Relaxed structures from a DFT study of these cases:
- an N vacancy with added 2 F near the interface of Si3N4 on the polar faces of GaN
- an N vacancy near the interface of Si3N4 on the polar faces of GaN

They can include metastable forms and reference structures, such as a clean host or a free molecule. Learned potentials proposed many of the starting structures, and made any amorphous part.

A periodic cell (F2Ga75H21N145Si50, charge +2, net moment 1 μB), relaxed in r2SCAN:
293
Lattice="11.4786 0 0 -0.4415 11.4701 0 -0.2932 -0.2245 23.9293" pbc="T T T"
H 7.228 10.484 0.056
N 0.031 6.606 0.543
N 6.612 2.073 0.675
N 9.145 4.437 0.696
N 9.867 1.317 0.778
N 0.738 3.493 0.754
N 6.171 5.066 0.816
N 3.05 5.789 0.824
N 10.476 9.707 0.843
N 4.232 11.054 0.802
N 1.627 0.506 0.87
N 3.991 2.707 0.9
N 8.295 7.441 0.927
N 5.22 8.112 0.905
N 2.102 8.871 0.852
N 7.33 10.487 1.058
Ga 8.537 2.606 1.342
Ga 2.616 4.053 1.327
Ga 10.95 4.867 1.427
Ga 4.726 6.311 1.421
Ga 1.769 7.027 1.384
Ga 10.131 7.885 1.361
Ga 0.799 10.233 1.407
Ga 6.393 0.291 1.506
Ga 3.325 0.941 1.475
Ga 0.309 1.684 1.462
Ga 7.868 5.671 1.505
Ga 3.848 9.326 1.544
Ga 9.137 10.971 1.495
Ga 6.947 8.667 1.565
Ga 5.636 3.415 1.733
N 8.656 2.548 3.298
N 2.54 4.001 3.324
N 10.936 4.828 3.33
N 10.09 7.868 3.318
N 6.476 0.253 3.425
N 3.426 0.968 3.426
N 0.288 1.761 3.392
N 7.856 5.601 3.41
N 4.785 6.337 3.388
N 1.667 7.094 3.352
N 3.867 9.381 3.445
N 0.779 10.147 3.375
N 9.162 10.947 3.41
N 6.961 8.646 3.468
N 5.629 3.324 3.57
Ga 1.638 0.463 4.03
Ga 10.016 1.272 4.034
Ga 0.79 3.531 4.009
Ga 9.17 4.304 4.015
Ga 2.993 5.798 3.977
Ga -0.079 6.61 4.023
Ga 8.333 7.389 4.043
Ga 2.078 8.871 4.046
Ga 10.51 9.659 4.025
Ga 6.952 2.01 4.1
Ga 3.821 2.751 4.078
Ga 6.093 5.125 4.118
Ga 5.191 8.104 4.082
Ga 7.389 10.446 4.065
Ga 4.282 11.177 4.095
N 9.188 4.288 5.948
N 2.998 5.805 5.939
N 1.656 0.469 5.984
N 10.051 1.249 5.977
N 6.971 1.995 6.014
N 3.863 2.756 6.007
N 0.79 3.525 5.953
N 6.097 5.067 6.023
N -0.093 6.59 5.96
N 8.322 7.369 5.971
N 5.199 8.108 6.004
N 2.098 8.883 5.982
N 10.505 9.661 5.965
N 7.409 10.43 5.992
N 4.308 11.174 6.021
Ga 0.351 1.748 6.642
Ga 8.736 2.513 6.636
Ga 5.632 3.269 6.633
Ga 2.546 4.039 6.632
Ga 10.961 4.799 6.604
Ga 7.873 5.581 6.6
Ga 4.746 6.322 6.633
Ga 1.688 7.087 6.598
Ga 10.085 7.889 6.624
Ga 6.975 8.634 6.607
Ga 3.864 9.38 6.63
Ga 9.184 10.925 6.63
Ga 6.518 0.21 6.657
Ga 3.411 0.977 6.657
Ga 0.785 10.161 6.652
N 10.981 4.792 8.546
N 7.871 5.575 8.52
N 1.704 7.086 8.532
N 6.983 8.628 8.535
N 6.524 0.193 8.593
N 3.428 0.972 8.599
N 0.374 1.733 8.605
N 8.742 2.505 8.566
N 5.645 3.245 8.567
N 2.56 4.023 8.575
N 4.768 6.296 8.564
N 10.098 7.907 8.561
N 3.878 9.36 8.559
N 0.806 10.155 8.61
N 9.199 10.914 8.578
Ga 9.195 4.311 9.141
Ga -0.065 6.602 9.145
Ga 8.325 7.361 9.14
Ga 10.074 1.23 9.207
Ga 6.971 1.982 9.204
Ga 3.879 2.755 9.24
Ga 6.116 5.026 9.17
Ga 2.998 5.803 9.214
Ga 5.221 8.088 9.157
Ga 2.123 8.854 9.223
Ga 7.431 10.397 9.202
Ga 4.295 11.14 9.2
Ga 1.692 0.449 9.305
Ga 0.819 3.517 9.258
Ga 10.533 9.683 9.295
N 8.346 7.374 11.047
N 10.06 1.238 11.138
N 9.196 4.341 11.053
N 6.142 4.979 11.111
N -0.06 6.628 11.059
N 5.248 8.042 11.084
N 4.266 11.085 11.129
N 6.982 1.949 11.159
N 3.893 2.751 11.187
N 0.827 3.522 11.249
N 3.006 5.794 11.151
N 2.151 8.815 11.167
N 7.428 10.385 11.155
N 1.719 0.429 11.29
N 10.555 9.739 11.318
Ga 10.957 4.861 11.65
Ga 6.475 0.14 11.711
Ga 8.763 2.561 11.674
Ga 7.869 5.618 11.719
Ga 4.799 6.246 11.703
Ga 10.095 7.894 11.73
Ga 7 8.584 11.708
Ga 5.67 3.213 11.776
Ga 1.677 7.04 11.807
Ga 3.931 9.27 11.758
Ga 3.497 0.961 11.877
Ga 0.342 1.709 11.858
Ga 2.606 4.048 11.93
Ga 9.123 10.993 11.865
Ga 0.94 10.088 11.986
H 0.179 1.531 13.396
N 6.105 -0.06 13.539
H 3.857 1.14 13.464
N 8.903 2.947 13.518
N 10.798 5.174 13.581
N 8.088 5.763 13.633
N 5.042 6.079 13.591
N 10.016 7.798 13.626
N 7.005 8.274 13.596
N 1.423 7.087 13.734
N 4.097 8.635 13.739
N 2.992 4.25 13.799
N 9.019 -0.035 13.891
N 5.609 3.113 13.854
N 1.681 9.774 13.889
H 0.001 4.518 13.985
H 6.586 3.347 14.066
Si 9.147 4.55 14.069
Si 8.418 7.4 14.135
H 4.289 9.578 14.114
Si -0.2 6.809 14.243
Si 5.526 7.581 14.186
Si 4.603 4.624 14.338
H 0.498 2.683 14.392
H 9.341 10.942 14.411
Si 5.594 1.291 14.533
Si 2.431 8.281 14.456
Si 8.823 1.689 14.648
Si 6.968 11.133 14.601
N 0.606 3.376 15.14
Si 1.009 10.568 15.156
N 7.26 1.335 15.255
Si 2.225 3.883 15.263
N 1.618 0.779 15.413
N 10.765 10.591 15.458
N 9.22 4.288 15.739
N 10.143 1.813 15.762
N 8.48 7.817 15.847
N 4.678 0.428 15.894
N 3.417 2.725 15.864
N 5.711 7.611 15.902
N 6.611 10.14 15.926
Si -0.049 0.769 16.036
N -0.354 6.759 15.994
Si 10.646 3.424 16.125
N 4.773 4.815 16.073
N 2.831 7.996 16.163
Si 3.07 1.156 16.26
H 9.084 5.096 16.331
N 2.012 5.222 16.406
Si 7.051 8.549 16.428
N 1.322 10.008 16.83
Si 9.833 7.555 16.853
Si 4.401 7.9 16.898
Si 5.277 10.832 16.891
Si 4.619 3.325 16.957
H 6.451 1.988 17.05
Si 0.55 5.735 17.117
Si -0.355 10.167 17.108
Si 3.513 5.367 17.186
N 4.258 9.552 17.524
N -0.361 4.209 17.558
Si 2.526 9.141 17.56
N -0.146 0.3 17.723
N 5.757 2.337 17.721
H 6.823 6.054 17.849
N 10.322 8.917 17.833
N 2.655 1.323 17.933
N 9.434 6.436 18.085
N 4.101 6.668 18.108
N 7.07 8.719 18.148
N 6.832 0.077 18.158
N 3.605 3.987 18.204
H 2.094 0.574 18.308
H 8.625 2.265 18.366
N 0.645 6.735 18.57
N 9.558 2.239 18.764
Si 7.959 6.004 18.78
Si 7.35 10.318 18.842
Si 2.817 2.711 18.924
Si 10.049 3.901 18.928
Si 10.266 0.709 18.977
Si 5.95 1.241 19.146
N 8.373 4.44 19.317
Si 10.612 6.505 19.349
N 2.167 8.824 19.333
N 8.964 10.686 19.305
Si 10.13 9.352 19.521
Si 6.525 8.101 19.718
Si 4.304 6.234 19.818
N 1.423 3.036 19.947
Si 1.643 7.246 19.915
N 5.013 -0.087 20.005
N 10.949 4.934 20.024
N 3.878 2.294 20.195
N 5.455 4.878 20.218
N 7.57 6.87 20.248
N 2.578 5.821 20.278
N 9.961 7.826 20.282
N 4.923 7.876 20.284
N 6.673 9.729 20.329
N 6.488 2.439 20.38
Si 7.162 4.037 20.421
N 11.039 0.93 20.486
N -0.008 9.88 20.484
N 2.224 0.311 20.604
Si 1.147 4.642 20.569
Si 1.731 10.037 20.578
Si 1.079 1.533 20.666
Si 4.992 3.33 20.82
Si 4.787 9.678 20.802
Si 3.859 0.749 20.896
H 11.047 0.026 20.965
Si 8.758 7.371 21.467
H 0.143 8.139 21.542
N 0.724 7.302 21.557
N 3.126 9.833 21.695
H 7.527 0.841 21.888
Si 7.237 9.992 21.963
N 8.268 0.219 22.226
N 7.421 4.355 22.154
N 0.743 4.679 22.292
N 9.608 5.99 22.337
F 1.123 2.047 22.368
N 8.241 8.699 22.359
N 5.519 9.964 22.438
N 4.305 0.857 22.548
N 4.861 3.534 22.519
N 9.978 2.862 22.563
H 5.527 6.167 22.585
Si -0.122 6.174 22.662
F 10.832 0.137 22.807
Si 8.96 4.393 22.848
Si 9.56 1.11 22.953
Si 0.124 3.29 23.012
Si 5.918 4.803 22.978
Si 4.061 10.676 22.99
Si 4.79 2.15 23.502
H 7.951 7.387 23.843
H 4.958 7.962 23.816
H 1.884 8.648 23.76
H 10.097 9.515 23.753

A periodic cell (F2Ga75H21N145Si50, charge +2, net moment 1 μB), relaxed in r2SCAN:
293
Lattice="11.4786 0 0 -0.4415 11.4701 0 -0.2932 -0.2245 23.9293" pbc="T T T"
H 7.314 10.414 0.027
N 0.039 6.604 0.537
N 6.631 2.068 0.65
N 0.745 3.496 0.746
N 9.161 4.433 0.659
N 6.189 5.066 0.812
N 3.068 5.79 0.819
N 2.124 8.868 0.846
N 10.505 9.695 0.84
N 4.259 11.055 0.792
N 1.666 0.5 0.861
N 4.011 2.708 0.91
N 8.316 7.439 0.919
N 5.242 8.112 0.897
N 7.373 10.478 1.031
N 9.956 1.314 1.112
Ga 8.551 2.602 1.254
Ga 2.634 4.056 1.324
Ga 10.959 4.864 1.42
Ga 4.744 6.31 1.42
Ga 1.782 7.024 1.375
Ga 10.155 7.876 1.361
Ga 0.825 10.232 1.408
Ga 6.432 0.279 1.478
Ga 3.358 0.935 1.479
Ga 0.37 1.683 1.485
Ga 7.889 5.665 1.494
Ga 3.87 9.326 1.533
Ga 9.174 10.936 1.517
Ga 6.968 8.663 1.559
Ga 5.665 3.41 1.727
N 8.677 2.542 3.269
N 2.56 3.999 3.32
N 10.954 4.821 3.323
N 1.685 7.089 3.346
N 10.109 7.86 3.316
N 6.504 0.24 3.403
N 3.453 0.962 3.428
N 0.339 1.756 3.423
N 7.878 5.595 3.399
N 4.803 6.332 3.385
N 3.888 9.377 3.436
N 0.8 10.143 3.376
N 9.183 10.918 3.438
N 6.979 8.637 3.461
N 5.654 3.316 3.563
Ga 1.67 0.454 4.045
Ga 10.044 1.263 4.018
Ga 0.814 3.53 4.016
Ga 9.189 4.292 4.002
Ga 3.011 5.795 3.974
Ga -0.061 6.602 4.02
Ga 8.352 7.382 4.04
Ga 2.099 8.866 4.041
Ga 10.536 9.645 4.036
Ga 6.979 1.998 4.082
Ga 3.844 2.748 4.073
Ga 6.114 5.119 4.111
Ga 5.209 8.099 4.078
Ga 7.407 10.435 4.068
Ga 4.311 11.171 4.087
N 9.203 4.282 5.939
N 3.013 5.803 5.936
N 1.676 0.461 5.994
N 10.068 1.245 5.97
N 6.989 1.989 6.002
N 3.879 2.754 6.004
N 0.807 3.525 5.959
N 6.112 5.063 6.017
N -0.078 6.585 5.958
N 8.337 7.365 5.968
N 5.214 8.105 6
N 2.115 8.879 5.979
N 10.525 9.654 5.973
N 7.422 10.424 5.995
N 4.328 11.171 6.016
Ga 0.366 1.744 6.638
Ga 8.753 2.507 6.628
Ga 5.65 3.264 6.625
Ga 2.563 4.037 6.632
Ga 10.973 4.795 6.603
Ga 7.889 5.575 6.595
Ga 4.761 6.318 6.628
Ga 1.703 7.084 6.597
Ga 10.099 7.883 6.625
Ga 6.989 8.629 6.606
Ga 3.88 9.377 6.628
Ga 9.201 10.922 6.626
Ga 6.534 0.207 6.655
Ga 3.432 0.974 6.656
Ga 0.803 10.155 6.657
N 10.988 4.791 8.545
N 7.881 5.573 8.516
N 1.713 7.086 8.532
N 6.991 8.627 8.535
N 6.535 0.194 8.593
N 3.44 0.972 8.598
N 0.383 1.732 8.604
N 8.752 2.503 8.562
N 5.656 3.244 8.561
N 2.57 4.022 8.575
N 4.777 6.295 8.561
N 10.107 7.905 8.562
N 3.887 9.36 8.557
N 0.816 10.153 8.614
N 9.208 10.913 8.576
Ga 9.203 4.308 9.141
Ga -0.056 6.601 9.145
Ga 8.333 7.359 9.138
Ga 10.083 1.228 9.206
Ga 6.982 1.983 9.204
Ga 3.89 2.755 9.238
Ga 6.125 5.024 9.166
Ga 3.006 5.803 9.213
Ga 5.228 8.087 9.155
Ga 2.132 8.854 9.227
Ga 7.441 10.397 9.201
Ga 4.305 11.14 9.199
Ga 1.702 0.449 9.303
Ga 0.827 3.515 9.255
Ga 10.541 9.683 9.294
N 8.348 7.376 11.046
N 10.065 1.238 11.138
N 9.199 4.341 11.054
N 6.145 4.982 11.107
N 3.006 5.796 11.149
N -0.057 6.63 11.059
N 5.248 8.044 11.083
N 4.271 11.087 11.127
N 6.988 1.952 11.16
N 3.898 2.754 11.186
N 0.829 3.523 11.247
N 2.151 8.82 11.173
N 7.432 10.388 11.156
N 1.724 0.431 11.288
N 10.558 9.741 11.318
Ga 10.96 4.863 11.649
Ga 6.479 0.143 11.711
Ga 8.769 2.561 11.679
Ga 7.871 5.621 11.715
Ga 4.799 6.247 11.699
Ga 10.098 7.896 11.729
Ga 7 8.586 11.706
Ga 5.674 3.217 11.778
Ga 1.678 7.043 11.81
Ga 3.932 9.274 11.757
Ga 3.5 0.964 11.873
Ga 0.346 1.709 11.859
Ga 2.606 4.049 11.927
Ga 9.127 10.993 11.866
Ga 0.938 10.093 11.992
H 0.185 1.521 13.396
N 6.103 -0.053 13.537
H 3.856 1.143 13.464
N 8.918 2.944 13.525
N 10.793 5.182 13.58
N 8.084 5.768 13.629
N 5.029 6.083 13.588
N 10.011 7.806 13.625
N 6.994 8.276 13.595
N 1.415 7.098 13.734
N 4.08 8.648 13.74
N 2.976 4.255 13.798
N 9.018 -0.032 13.903
N 5.598 3.12 13.858
N 1.642 9.788 13.911
H -0.006 4.523 13.985
H 6.573 3.358 14.079
Si 9.143 4.555 14.065
Si 8.412 7.407 14.133
H 4.279 9.588 14.116
Si -0.207 6.815 14.245
Si 5.51 7.586 14.181
Si 4.585 4.631 14.339
H 0.478 2.673 14.395
H 9.333 10.946 14.433
Si 5.583 1.296 14.532
Si 2.411 8.298 14.461
Si 6.961 11.14 14.603
Si 8.821 1.69 14.659
N 0.585 3.376 15.133
Si 0.976 10.582 15.185
N 7.253 1.342 15.257
Si 2.205 3.883 15.259
N 1.589 0.793 15.446
N 10.737 10.611 15.538
N 9.204 4.294 15.734
N 10.122 1.81 15.805
N 8.477 7.838 15.842
N 4.664 0.43 15.891
N 3.398 2.728 15.861
N 5.693 7.614 15.895
N 6.595 10.144 15.923
N -0.366 6.76 15.997
Si -0.061 0.785 16.109
Si 10.628 3.43 16.119
N 4.746 4.823 16.074
N 2.812 8.008 16.165
Si 3.059 1.16 16.269
H 9.071 5.099 16.331
N 1.983 5.218 16.406
Si 7.037 8.55 16.416
Si 9.825 7.561 16.856
Si 4.384 7.903 16.895
N 1.324 10.032 16.851
Si 5.261 10.834 16.89
H 6.429 1.997 17.038
Si 4.594 3.333 16.958
Si 0.521 5.725 17.124
Si 3.484 5.372 17.187
Si -0.344 10.18 17.172
N 4.248 9.551 17.534
N 11.082 4.192 17.563
Si 2.515 9.145 17.573
N 5.739 2.346 17.713
N -0.128 0.317 17.823
H 6.786 6.063 17.828
N 2.67 1.327 17.944
N 10.351 8.903 17.867
N 9.4 6.428 18.061
N 4.072 6.676 18.105
N 7.053 8.708 18.133
N 6.821 0.081 18.152
H 8.641 2.234 18.18
N 3.579 3.991 18.203
H 2.152 0.561 18.343
N 0.607 6.703 18.584
N 9.465 2.207 18.777
Si 7.919 6.02 18.762
Si 7.333 10.306 18.819
Si 2.787 2.722 18.933
Si 9.993 3.88 18.924
Si 10.218 0.697 19.034
Si 5.936 1.253 19.134
N 8.328 4.448 19.291
Si 10.561 6.476 19.346
N 2.091 8.839 19.328
N 8.95 10.648 19.322
Si 10.117 9.295 19.551
Si 6.475 8.094 19.702
Si 4.264 6.246 19.819
N 1.372 3.032 19.928
Si 1.601 7.246 19.921
N 4.964 -0.047 19.984
N 10.891 4.905 20.028
N 3.813 2.331 20.232
N 5.415 4.89 20.217
N 7.506 6.861 20.241
N 2.546 5.823 20.269
N 9.92 7.773 20.273
N 4.873 7.895 20.278
N 6.618 9.731 20.285
N 6.447 2.458 20.37
Si 7.113 4.064 20.398
N -0.041 9.911 20.542
N 2.151 0.334 20.593
N 10.86 1.072 20.615
Si 1.103 4.64 20.554
Si 1.704 10.052 20.575
Si 0.98 1.543 20.663
Si 4.954 3.345 20.826
Si 4.768 9.717 20.776
Si 3.8 0.774 20.892
H -0.439 10.645 21.118
Si 8.721 7.383 21.436
H 0.13 8.154 21.516
N 0.708 7.313 21.555
N 3.115 9.877 21.678
H 7.489 0.913 21.776
Si 7.234 10.048 21.882
N 8.291 0.305 21.974
Si 9.778 1.191 21.978
N 7.404 4.368 22.131
N 0.732 4.699 22.285
N 9.583 6.017 22.34
N 8.244 8.761 22.295
F 1.097 2.06 22.365
N 5.529 10.037 22.404
N 4.266 0.88 22.544
N 9.976 2.91 22.486
N 4.851 3.551 22.526
H 5.52 6.179 22.59
Si -0.139 6.192 22.65
Si 8.948 4.416 22.81
F 10.68 0.299 22.974
Si 0.119 3.314 23.012
Si 5.915 4.814 22.974
Si 4.063 10.706 22.976
Si 4.785 2.161 23.494
H 7.975 7.366 23.835
H 4.977 7.953 23.807
H 1.899 8.645 23.754
H 10.105 9.513 23.753

A periodic cell (F2Ga75H21N145Si50, charge +2, net moment 1 μB), relaxed in r2SCAN:
293
Lattice="11.4786 0 0 -0.4415 11.4701 0 -0.2932 -0.2245 23.9293" pbc="T T T"
H 7.256 10.484 0.033
N 0.047 6.606 0.541
N 9.978 1.297 0.58
N 6.635 2.059 0.641
N 9.168 4.426 0.682
N 0.776 3.514 0.762
N 6.195 5.059 0.815
N 3.08 5.789 0.834
N 2.133 8.862 0.847
N 10.511 9.671 0.847
N 4.252 11.054 0.802
N 1.664 0.496 0.863
N 4.021 2.706 0.911
N 8.319 7.426 0.929
N 5.253 8.112 0.904
N 7.369 10.489 1.035
Ga 8.636 2.544 1.211
Ga 2.645 4.051 1.328
Ga 0.316 1.673 1.395
Ga 10.968 4.862 1.418
Ga 4.758 6.309 1.42
Ga 1.789 7.02 1.374
Ga 10.152 7.867 1.365
Ga 0.825 10.224 1.394
Ga 9.194 11.006 1.399
Ga 6.426 0.286 1.482
Ga 3.351 0.941 1.474
Ga 7.897 5.65 1.495
Ga 3.877 9.322 1.536
Ga 6.986 8.67 1.55
Ga 5.688 3.398 1.722
N 8.694 2.522 3.226
N 2.567 3.997 3.329
N 10.957 4.823 3.325
N 10.109 7.856 3.323
N 6.499 0.242 3.407
N 3.451 0.963 3.427
N 0.314 1.754 3.355
N 7.879 5.588 3.406
N 4.809 6.332 3.391
N 1.687 7.087 3.351
N 3.89 9.374 3.441
N 0.804 10.14 3.368
N 9.19 10.946 3.353
N 6.986 8.639 3.459
N 5.662 3.313 3.563
Ga 1.655 0.461 4.003
Ga 10.044 1.261 3.99
Ga 0.81 3.517 3.984
Ga 9.19 4.276 3.978
Ga 3.015 5.794 3.968
Ga -0.06 6.601 4.017
Ga 8.352 7.377 4.032
Ga 2.098 8.865 4.035
Ga 10.524 9.659 3.993
Ga 7.426 10.444 4.029
Ga 6.995 2 4.062
Ga 3.851 2.746 4.066
Ga 6.116 5.115 4.108
Ga 5.217 8.101 4.072
Ga 4.308 11.171 4.081
N 0.806 3.516 5.943
N 9.202 4.274 5.928
N 3.014 5.8 5.94
N 10.518 9.655 5.947
N 1.671 0.462 5.971
N 10.069 1.24 5.952
N 6.994 1.987 5.992
N 3.882 2.75 6.005
N 6.112 5.058 6.021
N -0.077 6.581 5.961
N 8.335 7.359 5.968
N 5.215 8.101 6.003
N 2.114 8.875 5.979
N 7.429 10.423 5.972
N 4.327 11.166 6.015
Ga 6.539 0.203 6.634
Ga 3.426 0.968 6.638
Ga 0.364 1.739 6.619
Ga 8.756 2.502 6.614
Ga 5.654 3.258 6.615
Ga 2.56 4.031 6.617
Ga 10.972 4.787 6.585
Ga 7.891 5.568 6.583
Ga 4.762 6.314 6.623
Ga 1.702 7.08 6.591
Ga 10.099 7.884 6.606
Ga 6.991 8.63 6.59
Ga 3.878 9.373 6.619
Ga 0.796 10.155 6.63
Ga 9.201 10.92 6.608
N 10.986 4.785 8.539
N 7.879 5.565 8.514
N 1.712 7.079 8.536
N 6.989 8.623 8.53
N 6.535 0.187 8.583
N 3.436 0.963 8.591
N 0.38 1.725 8.595
N 8.752 2.496 8.556
N 5.656 3.236 8.562
N 2.568 4.015 8.574
N 4.775 6.288 8.567
N 10.105 7.901 8.554
N 3.884 9.353 8.557
N 0.811 10.146 8.599
N 9.207 10.908 8.568
Ga 9.202 4.3 9.131
Ga -0.061 6.595 9.133
Ga 8.332 7.355 9.125
Ga 5.227 8.083 9.146
Ga 10.082 1.221 9.197
Ga 6.985 1.973 9.191
Ga 3.889 2.743 9.219
Ga 0.821 3.507 9.238
Ga 6.125 5.018 9.157
Ga 3.003 5.795 9.205
Ga 2.126 8.852 9.216
Ga 7.44 10.392 9.19
Ga 4.306 11.134 9.186
Ga 1.696 0.44 9.287
Ga 10.539 9.676 9.278
N 8.343 7.368 11.04
N 10.063 1.231 11.137
N 9.196 4.331 11.051
N 6.142 4.974 11.114
N -0.061 6.623 11.056
N 5.243 8.034 11.084
N 4.273 11.078 11.122
N 6.989 1.944 11.158
N 3.897 2.739 11.185
N 0.826 3.516 11.247
N 3.005 5.783 11.166
N 2.144 8.814 11.175
N 7.431 10.38 11.154
N 1.715 0.419 11.277
N 10.553 9.731 11.313
Ga 10.954 4.858 11.644
Ga 6.478 0.135 11.707
Ga 8.77 2.553 11.681
Ga 7.874 5.614 11.709
Ga 4.802 6.241 11.695
Ga 10.09 7.888 11.724
Ga 6.998 8.579 11.699
Ga 3.926 9.267 11.747
Ga 5.676 3.205 11.757
Ga 1.668 7.04 11.805
Ga 3.49 0.94 11.87
Ga 0.344 1.697 11.855
Ga 2.607 4.024 11.88
Ga 9.127 10.985 11.86
Ga 0.925 10.086 11.99
H 3.794 1.114 13.45
H 0.201 1.534 13.398
N 6.12 -0.047 13.542
N 8.91 2.938 13.533
N 10.776 5.18 13.576
N 8.065 5.761 13.633
N 5.005 6.081 13.604
N 10.001 7.796 13.624
N 6.983 8.268 13.591
N 1.421 7.064 13.742
N 4.063 8.646 13.743
N 3.016 4.231 13.839
N 9.035 -0.04 13.911
N 5.611 3.107 13.882
N 1.592 9.762 13.934
H -0.03 4.515 13.982
H 6.599 3.332 14.062
Si 9.132 4.551 14.072
Si 8.401 7.403 14.143
H 4.26 9.587 14.119
Si 5.498 7.602 14.193
Si -0.221 6.807 14.253
H 0.488 2.676 14.415
Si 4.659 4.622 14.385
H 9.349 10.941 14.448
Si 2.397 8.293 14.479
Si 5.638 1.286 14.557
Si 6.98 11.124 14.61
Si 8.843 1.681 14.67
N 0.572 3.405 15.131
Si 0.937 10.57 15.216
N 7.278 1.33 15.275
Si 2.163 3.929 15.322
N 1.569 0.786 15.467
N 10.708 10.617 15.594
N 9.198 4.301 15.741
N 10.132 1.821 15.822
N 8.469 7.833 15.849
N 4.671 0.464 15.888
N 3.357 2.765 15.863
N 5.689 7.618 15.902
N 6.592 10.14 15.929
N -0.372 6.765 16.001
Si 10.619 3.442 16.142
N 4.773 4.815 16.104
Si -0.081 0.78 16.186
N 2.808 8.007 16.175
Si 3.05 1.157 16.256
H 9.057 5.103 16.343
N 1.988 5.256 16.423
Si 7.036 8.549 16.441
Si 9.816 7.563 16.874
Si 4.381 7.913 16.906
N 1.305 10.02 16.869
Si 5.273 10.843 16.91
Si 4.608 3.334 16.989
H 6.447 2.005 17.077
Si 0.508 5.745 17.149
Si 3.493 5.381 17.215
Si -0.359 10.183 17.232
N 4.24 9.566 17.519
N -0.383 4.2 17.575
Si 2.508 9.151 17.595
N 5.728 2.332 17.73
H 6.808 6.036 17.817
N -0.138 0.314 17.896
N 2.654 1.342 17.927
N 10.326 8.896 17.889
N 9.408 6.419 18.071
N 4.09 6.68 18.114
N 6.819 0.077 18.174
H 8.697 2.202 18.208
N 3.558 3.976 18.193
N 7.049 8.714 18.152
H 2.007 0.635 18.253
N 0.609 6.723 18.592
N 9.516 2.202 18.809
Si 7.928 5.995 18.769
Si 7.34 10.309 18.864
Si 2.781 2.704 18.964
Si 10.02 3.862 18.964
Si 10.244 0.707 19.202
Si 5.924 1.237 19.176
N 8.352 4.433 19.303
N 2.113 8.838 19.333
Si 10.566 6.478 19.367
N 8.951 10.643 19.374
Si 10.103 9.287 19.581
Si 6.487 8.084 19.726
Si 4.282 6.24 19.841
Si 1.611 7.252 19.934
N 4.967 -0.08 20
N 1.403 3.021 19.977
N 10.924 4.909 20.035
N 3.879 2.293 20.188
N 5.425 4.871 20.207
N 7.507 6.834 20.239
N 2.559 5.824 20.261
N 9.911 7.762 20.297
N 4.881 7.881 20.291
N 6.627 9.713 20.321
N 6.475 2.438 20.384
Si 7.157 4.029 20.424
N -0.033 9.908 20.513
N 2.154 0.343 20.599
Si 1.127 4.636 20.576
Si 1.701 10.063 20.576
Si 0.95 1.531 20.734
N 10.848 1.081 20.769
Si 4.982 3.329 20.829
Si 4.766 9.692 20.805
Si 3.801 0.751 20.9
H -0.435 10.647 21.09
Si 8.717 7.333 21.459
H 0.147 8.167 21.517
N 0.72 7.322 21.554
N 3.103 9.867 21.685
H 7.565 0.825 21.931
Si 7.232 9.986 21.942
N 8.323 0.171 22.138
N 7.434 4.345 22.148
N 0.779 4.725 22.297
N 9.603 5.989 22.344
N 8.197 8.665 22.341
F 1.153 2.078 22.422
N 5.506 9.988 22.43
N 4.272 0.869 22.546
N 10.041 2.93 22.524
N 4.865 3.537 22.524
Si 9.808 1.01 22.556
H 5.546 6.159 22.584
Si -0.126 6.195 22.655
F 10.881 -0.204 22.809
Si 8.992 4.378 22.831
Si 0.152 3.344 23.023
Si 5.939 4.795 22.98
Si 4.052 10.692 22.988
Si 4.8 2.146 23.498
H 7.98 7.372 23.844
H 4.988 7.959 23.814
H 1.912 8.638 23.756
H 10.154 9.473 23.757
